DFT results

formula & space group & theory & result \\
\hline
Rb2SrSnO4 & I-4 & DFT-HSE06 & calculated direct band gap 4.15 eV; calculated band gap with SOC 4.10 eV; calculated SOC-corrected minimum direct gap 4.13 eV \\
cubic Yb$_{2}$MgSe$_{4}$ & Fd$\bar{3}$m, cubic & DFT-HSE06 & calculated direct band gap 1.64 eV \\
trigonal Ba$_{3}$SrTc$_{2}$N$_{6}$ & P$\bar{3}$m1, trigonal & DFT-HSE06 & calculated direct band gap 2.52 eV; calculated band gap with SOC 2.49 eV \\
tetragonal Tl$_{5}$Se$_{2}$Br & I4/mcm, tetragonal & DFT-HSE06 & calculated direct band gap 0.52 eV; calculated band gap with SOC 0.38 eV; calculated SOC-corrected minimum direct gap 0.38 eV \\
tetragonal MnGeOSe & P4/nmm, tetragonal & r2SCAN+rVV10 & calculated direct band gap 0.88 eV \\
orthorhombic Sn$_{2}$Se$_{3}$S & Pmn2$_{1}$, orthorhombic & DFT-HSE06 & calculated direct band gap 1.33 eV; calculated band gap with SOC 1.20 eV; calculated SOC-corrected minimum direct gap 1.24 eV \\
hexagonal BaCa$_{3}$S$_{4}$ & P6$_{3}$/mmc, hexagonal & DFT-HSE06 & calculated direct band gap 3.88 eV; calculated band gap with SOC 3.08 eV \\
rhombohedral NaYSe$_{2}$ & R$\bar{3}$m, rhombohedral & DFT-HSE06 & calculated direct band gap 3.74 eV; calculated band gap with SOC 2.53 eV; calculated SOC-corrected minimum direct gap 3.62 eV \\
triclinic Mn$_{7}$(PO$_{4}$)$_{6}$ & P$\bar{1}$, triclinic & DFT-HSE06 & calculated direct band gap 2.01 eV \\
tetragonal NaLi$_{2}$CuH$_{4}$ & I$\bar{4}$2m, tetragonal & DFT-HSE06 & calculated direct band gap 4.36 eV; calculated band gap with SOC 3.20 eV \\
Np2O3Cl4 & P-1 & DFT-HSE06 & calculated direct band gap 2.53 eV \\
Ca3In2P4 & Pnnm & DFT-HSE06 & calculated direct band gap 1.48 eV; calculated band gap with SOC 1.48 eV \\